DFT results

1. aqueous conversion of [Ge(C3H3O4)(OH)3] (tetrahedral, singlet, ligand bound by 1 carboxyl O, protonated at carboxyl O) to [Ge(C3H2O4)(OH)2(H2O)] (trigonal bipyramidal, singlet, ligand bound by 2 carboxyl O), balanced by liquid water; ligand, in any protonation state: malonate: LC-ωPBE-D3(BJ)/SMD//B3LYP-D4 with no outer waters (remark: not checked against measurements) change in standard Gibbs free energy at 25 °C 13.9 kJ mol⁻¹
2. aqueous conversion of [In(C2H3O2)(OH)(H2O)4]⁺ (octahedral, singlet, ligand bound by 1 carboxyl O) to [In(C2H3O2)(OH)(H2O)3]⁺ (octahedral, singlet, ligand bound by 2 carboxyl O), balanced by liquid water; ligand, in any protonation state: acetate: PBE0-D3(BJ)/SMD//B3LYP-D4 with no outer waters (remark: not checked against measurements) change in standard Gibbs free energy at 25 °C -2.5 kJ mol⁻¹
3. aqueous conversion of [In(C2H3O2)2(H2O)4]⁺ (octahedral, singlet, ligand bound by 2 carboxyl O) to [In(C2H3O2)2(H2O)3]⁺ (pentagonal bipyramidal, singlet, ligand bound by 4 carboxyl O), balanced by liquid water; ligand, in any protonation state: acetate: LC-ωPBE-D3(BJ)/SMD//B3LYP-D4 with no outer waters (remark: not checked against measurements) change in standard Gibbs free energy at 25 °C -12.0 kJ mol⁻¹
4. aqueous conversion of [Hf(NH2O)(OH)3(H2O)2] (distorted pentagonal bipyramidal, singlet, ligand bound by 1 O on N and 1 amine N) to [Hf(NH2OH)(OH)4(H2O)] (octahedral, singlet, ligand bound by 1 O on N, protonated at amine N), balanced by liquid water; ligand, in any protonation state: hydroxylamine: LC-ωPBE-D3(BJ)/SMD//B3LYP-D4 with no outer waters (remark: not checked against measurements) change in standard Gibbs free energy at 25 °C -6.2 kJ mol⁻¹
5. aqueous conversion of [Si(C2O4)(OH)4]²⁻ (octahedral, singlet, ligand bound by 2 carboxyl O) to [SiO(C2O4)(OH)2]²⁻ (tetrahedral, singlet, ligand bound by 1 carboxyl O), balanced by liquid water; ligand, in any protonation state: oxalate: ωB97M-V/SMD//B3LYP-D4 with no outer waters (remark: not checked against measurements) change in standard Gibbs free energy at 25 °C 12.6 kJ mol⁻¹
6. the aqueous conversion of [Mn(OH)2(H2O)3] (distorted trigonal bipyramidal, sextet) to [Mn(OH)2(H2O)] (trigonal planar, sextet), balanced by liquid water: ωB97M-V/SMD//B3LYP-D4 with no outer waters (remark: not checked against measurements) change in standard Gibbs free energy at 25 °C 27.1 kJ mol⁻¹
7. aqueous conversion of [Cu(NO2)(H2O)3] (roughly tetrahedral, singlet, ligand bound by 1 N) to [Cu(NO2)(H2O)] (linear, singlet, ligand bound by 1 N), balanced by liquid water; ligand, in any protonation state: nitrite: LC-ωPBE-D3(BJ)/SMD//B3LYP-D4 with no outer waters (remark: not checked against measurements) change in standard Gibbs free energy at 25 °C -10.9 kJ mol⁻¹
8. aqueous conversion of [Cu(C4H4O4)(H2O)5] (octahedral, doublet, ligand bound by 1 carboxyl O) to [Cu(C4H4O4)(H2O)3] (square pyramidal, doublet, ligand bound by 2 carboxyl O), balanced by liquid water; ligand, in any protonation state: succinate: r2SCAN-D4/SMD//B3LYP-D4 with no outer waters (remark: not checked against measurements) change in standard Gibbs free energy at 25 °C 5.6 kJ mol⁻¹
9. aqueous conversion of [Cu(C2H2O2S)(H2O)3] (square pyramidal, doublet, ligand bound by 1 carboxyl O and 1 thiol S) to [Cu(C2H2O2S)(H2O)2] (square planar, doublet, ligand bound by 1 carboxyl O and 1 thiol S), balanced by liquid water; ligand, in any protonation state: thioglycolate: LC-ωPBE-D3(BJ)/SMD//B3LYP-D4 with no outer waters (remark: not checked against measurements) change in standard Gibbs free energy at 25 °C -4.7 kJ mol⁻¹
10. the aqueous conversion of [Ge(C2O4)2(H2O)2] (octahedral, singlet, ligand bound by 4 carboxyl O) to [Ge(C2HO4)(C2O4)(OH)(H2O)2] (octahedral, singlet, ligand bound by 3 carboxyl O, protonated at carboxyl O), balanced by liquid water; ligand, in any protonation state: oxalate: PBE0-D3(BJ)/SMD//B3LYP-D4 with no outer waters (remark: not checked against measurements) change in standard Gibbs free energy at 25 °C 24.5 kJ mol⁻¹
11. the aqueous conversion of [Cu(CH3O3S)(H2O)3] (roughly tetrahedral, singlet, ligand bound by 1 sulfuryl O) to [Cu(CH3O3S)(H2O)2] (T-shaped, singlet, ligand bound by 1 sulfuryl O), balanced by liquid water; ligand, in any protonation state: methanesulfonate: r2SCAN-D4/SMD//B3LYP-D4 with no outer waters (remark: not checked against measurements) change in standard Gibbs free energy at 25 °C -6.7 kJ mol⁻¹
12. aqueous conversion of [PbCl2(H2O)] (trigonal pyramidal, singlet) to [PbCl2(H2O)2] (seesaw, singlet), H₂O(l) used to balance the equation: PBE0-D3(BJ)/SMD//B3LYP-D4 with no outer waters (remark: not checked against measurements) change in standard Gibbs free energy at 25 °C 3.0 kJ mol⁻¹
13. aqueous conversion of [W(OH)5(H2O)]⁻ (distorted octahedral, triplet) to [WO(OH)3]⁻ (square planar, singlet), H₂O(l) used to balance the equation: ωB97M-V/SMD//B3LYP-D4 with no outer waters (remark: not checked against measurements) change in standard Gibbs free energy at 25 °C 3.0 kJ mol⁻¹
14. aqueous conversion of [Co(C3H2O4)2(H2O)2]²⁻ (octahedral, quartet, ligand bound by 4 carboxyl O) to [Co(C3H2O4)2(H2O)3]²⁻ (octahedral, quartet, ligand bound by 3 carboxyl O), balanced by liquid water; ligand, in any protonation state: malonate: ωB97M-V/SMD//B3LYP-D4 with no outer waters (remark: not checked against measurements) change in standard Gibbs free energy at 25 °C 18.3 kJ mol⁻¹
15. aqueous conversion of [Fe(C3H4N2)(OH)(H2O)4]⁺ (octahedral, quintet, ligand bound by 1 ring N, protonated at ring N) to [Fe(C3H4N2)(OH)(H2O)3]⁺ (trigonal bipyramidal, quintet, ligand bound by 1 ring N, protonated at ring N), balanced by liquid water; ligand, in any protonation state: pyrazole: ωB97M-V/SMD//B3LYP-D4 with no outer waters (remark: not checked against measurements) change in standard Gibbs free energy at 25 °C 5.3 kJ mol⁻¹
16. aqueous conversion of [WO2(H3SiO4)(OH)(H2O)2] (distorted octahedral, singlet, ligand bound by 1 O, protonated at O ×3) to [WO(H3SiO4)(OH)3(H2O)] (octahedral, singlet, ligand bound by 1 O, protonated at O ×3), balanced by liquid water; ligand, in any protonation state: silicate: PBE0-D3(BJ)/SMD//B3LYP-D4 with no outer waters (remark: not checked against measurements) change in standard Gibbs free energy at 25 °C 12.8 kJ mol⁻¹